First-principles data

We ran B2GP-PLYP-D3(BJ)//ωB97X-D3(BJ) on the gas-phase ion-pair formation e⁻ + TiCp2Me → TiCp2⁺ + CH3⁻ + e⁻ (remark: not checked against measurements) and found that its thermochemical threshold energy at 0 K is 7.89 eV.
When the gas-phase dissociative electron attachment e⁻ + SnF(OH) → Sn(OH) + F⁻ is calculated with r2SCAN-D4//ωB97X-D3(BJ) (remark: not checked against measurements), the thermochemical threshold energy at 0 K is 2.05 eV.
We ran ωB97M-V//ωB97X-D3(BJ) on dissociative electron attachment to gas-phase InF2I yielding I⁻ and InF2 (remark: not checked against measurements) and found that its thermochemical threshold energy at 0 K is -0.40 eV.
When the I⁻ + IrI3⁺ ion-pair channel of gas-phase IrI4 under electron impact is calculated with r2SCAN-D4//ωB97X-D3(BJ) (remark: not checked against measurements; a ground state's spin is unsure), the thermochemical threshold energy at 0 K is 6.89 eV.
When dissociative electron attachment to gas-phase BOCl2 yielding O⁻ and BCl2 is calculated with r2SCAN-D4//ωB97X-D3(BJ) (remark: not checked against measurements), the thermochemical threshold energy at 0 K is 4.38 eV.
When the gas-phase dissociative ionization e⁻ + TaEtCl2 → TaEtCl⁺ (rearranged) + Cl + 2 e⁻ is calculated with ωB97M-V//ωB97X-D3(BJ) (remark: not checked against measurements; a ground state's spin is unsure), the thermochemical threshold energy at 0 K is 11.69 eV.
We ran r2SCAN-D4//ωB97X-D3(BJ) on the gas-phase dissociative electron attachment e⁻ + (SiMe2O)3 → C5H15O3Si3 (SMILES C[Si]1O[Si](C)(C)O[Si](C)(C)O1) + CH3⁻ (parent molecule: hexamethylcyclotrisiloxane) (remark: not checked against measurements) and found that its thermochemical threshold energy at 0 K is 3.90 eV.
We ran ωB97M-V//ωB97X-D3(BJ) on dissociative electron attachment to gas-phase SiCl2(PH3) yielding Cl⁻ and SiCl(PH3) (remark: not checked against measurements) and found that its thermochemical threshold energy at 0 K is 0.66 eV.
We ran r2SCAN-D4//ωB97X-D3(BJ) on the gas-phase ion-pair formation e⁻ + SiCl3(OPh) → SiCl2(OPh)⁺ + Cl⁻ + e⁻ (remark: not checked against measurements) and found that its thermochemical threshold energy at 0 K is 8.45 eV.
We ran ωB97M-V//ωB97X-D3(BJ) on the gas-phase ion-pair formation e⁻ + ZrF4(PMe3) → ZrF3(PMe3)⁺ + F⁻ + e⁻ (remark: not checked against measurements) and found that its thermochemical threshold energy at 0 K is 8.86 eV.
When the gas-phase dissociative ionization e⁻ + SnMe2Br → SnMe2 + Br⁺ + 2 e⁻ is calculated with ωB97M-V//ωB97X-D3(BJ) (remark: not checked against measurements), the thermochemical threshold energy at 0 K is 14.10 eV.
When the gas-phase dissociative ionization e⁻ + Al(vinyl) → Al⁺ + C2H3 + 2 e⁻ is calculated with PBE0-D3(BJ)//ωB97X-D3(BJ) (remark: not checked against measurements), the thermochemical threshold energy at 0 K is 9.38 eV.
When the gas-phase dissociative ionization e⁻ + ZnMe(NiPr2) → Zn(NiPr2)⁺ + CH3 + 2 e⁻ is calculated with PBE0-D3(BJ)//ωB97X-D3(BJ) (remark: not checked against measurements; a ground state's spin is unsure), the thermochemical threshold energy at 0 K is 9.99 eV.
When the Cl⁻ + SnClBr2⁺ ion-pair channel of gas-phase SnCl2Br2 under electron impact is calculated with PBE0-D3(BJ)//ωB97X-D3(BJ) (remark: not checked against measurements), the thermochemical threshold energy at 0 K is 8.30 eV.
We ran r2SCAN-D4//ωB97X-D3(BJ) on the gas-phase dissociative ionization e⁻ + CF2CFCF2 → CF2=C=CF2⁺ + F + 2 e⁻ (parent molecule: pentafluoroallyl radical) (remark: not checked against measurements) and found that its thermochemical threshold energy at 0 K is 12.66 eV.
We ran CCSD(T)//ωB97X-D3(BJ) on electron-impact cracking of Ru(CO)(NH3) gas to Ru(CO)⁺ + NH3 + 2e⁻ (remark: not checked against measurements) and found that its thermochemical threshold energy at 0 K is 8.80 eV.
We ran B2GP-PLYP-D3(BJ)//ωB97X-D3(BJ) on dissociative ionization of gaseous SiCl(NH3) by electron impact to give SiCl + NH3⁺ + 2 e⁻ (remark: not checked against measurements) and found that its thermochemical threshold energy at 0 K is 10.89 eV.
When the gas-phase dissociative ionization e⁻ + GeMe2I → GeMeI⁺ + CH3 + 2 e⁻ is calculated with CCSD(T)//ωB97X-D3(BJ) (remark: not checked against measurements), the thermochemical threshold energy at 0 K is 10.21 eV.
We ran B2GP-PLYP-D3(BJ)//ωB97X-D3(BJ) on the gas-phase ion-pair formation e⁻ + VO(OiPr)2 → VO(OiPr)⁻ + OiPr⁺ (rearranged) + e⁻ (remark: not checked against measurements) and found that its thermochemical threshold energy at 0 K is 9.06 eV.
We ran B2GP-PLYP-D3(BJ)//ωB97X-D3(BJ) on the gas-phase dissociative electron attachment e⁻ + InMe2(Me-amd) → InMe(Me-amd) + CH3⁻ (Me-amd: N,N'-dimethylacetamidinato) (remark: not checked against measurements) and found that its thermochemical threshold energy at 0 K is 2.78 eV.
We ran r2SCAN-D4//ωB97X-D3(BJ) on the gas-phase reaction e + BBr → Br⁺ + B + 2e (remark: not checked against measurements) and found that its thermochemical threshold energy at 0 K is 16.26 eV.
We ran r2SCAN-D4//ωB97X-D3(BJ) on the H⁻ + SnH(NH3)⁺ ion-pair channel of gas-phase SnH2(NH3) under electron impact (remark: not checked against measurements) and found that its thermochemical threshold energy at 0 K is 8.24 eV.
When dissociative ionization of gaseous ScS by electron impact to form Sc⁺ + S + 2 e⁻ is calculated with ωB97M-V//ωB97X-D3(BJ) (remark: not checked against measurements), the thermochemical threshold energy at 0 K is 11.04 eV.
When the gas-phase dissociative ionization e⁻ + SnCl3(OEt) → SnCl3⁺ + OEt + 2 e⁻ is calculated with ωB97M-V//ωB97X-D3(BJ) (remark: not checked against measurements; a structure keeps a stray imaginary mode), the thermochemical threshold energy at 0 K is 11.70 eV.
We ran ωB97M-V//ωB97X-D3(BJ) on the gas-phase dissociative electron attachment e⁻ + SiHMe2 → SiMe2 + H⁻ (remark: not checked against measurements) and found that its thermochemical threshold energy at 0 K is 1.91 eV.
When dissociative ionization of gaseous SnFBr into SnBr + F⁺ + 2 e⁻ by electron impact is calculated with B2GP-PLYP-D3(BJ)//ωB97X-D3(BJ) (remark: not checked against measurements), the thermochemical threshold energy at 0 K is 22.38 eV.
We ran B2GP-PLYP-D3(BJ)//ωB97X-D3(BJ) on electron-impact cracking of ZnCl(OCH2CF3) gas to ZnCl⁺ + OCH2CF3 + 2e⁻ (remark: not checked against measurements) and found that its thermochemical threshold energy at 0 K is 12.68 eV.
We ran B2GP-PLYP-D3(BJ)//ωB97X-D3(BJ) on the gas-phase dissociative electron attachment e⁻ + AlHI → AlI + H⁻ (remark: not checked against measurements) and found that its thermochemical threshold energy at 0 K is 1.01 eV.
We ran CCSD(T)//ωB97X-D3(BJ) on dissociative ionization of gaseous HfCl2(NH2) into HfCl(NH2) + Cl⁺ + 2 e⁻ by electron impact (remark: not checked against measurements; the spin-orbit correction may lower a closed shell slightly too much) and found that its thermochemical threshold energy at 0 K is 17.96 eV.
When the gas-phase dissociative electron attachment e⁻ + PHMe → PH⁻ + CH3 is calculated with B2GP-PLYP-D3(BJ)//ωB97X-D3(BJ) (remark: not checked against measurements), the thermochemical threshold energy at 0 K is 1.88 eV.
We ran r2SCAN-D4//ωB97X-D3(BJ) on the gas-phase dissociative electron attachment e⁻ + SiBr(OMe) → SiBr + OCH3⁻ (remark: not checked against measurements) and found that its thermochemical threshold energy at 0 K is 3.11 eV.
When the gas-phase dissociative electron attachment e⁻ + Hnacnac → CH3NC(CH3)CHCCH3 + NHMe⁻ (parent molecule: N,N'-dimethyl-2,4-pentanediimine (enamine)) is calculated with r2SCAN-D4//ωB97X-D3(BJ) (remark: not checked against measurements), the thermochemical threshold energy at 0 K is 3.92 eV.